DFT results

| compound | symmetry | method | remark | mixing enthalpy with respect to C2/m Sc2Ga2SiO8 and C2/m Sc2Al2SiO8 [meV per atom] |
|---|---|---|---|---|
| Sc2AlGaSiO8 | #8 | RPBE | doubtful: it includes the strain energy of another functional's geometry | 2.951 |